Calculations on O-deficient site (V_O) with 2 H added, close to the a-HfO2/a-In2O3 interface (a-In2O3 side of interface 1, d = 1.3 Å) with TASK (remark: one site in one model; shallow levels aren't counted; the passivant doesn't stay bonded at the defect; a nearby site is lower; a lower state of another sort isn't counted) yield a stable defect charge at EF − EV = 0, with EV that of a-In2O3 of 4 e and a defect charge state with the Fermi level at the conduction band edge of amorphous In2O3 of 2 e.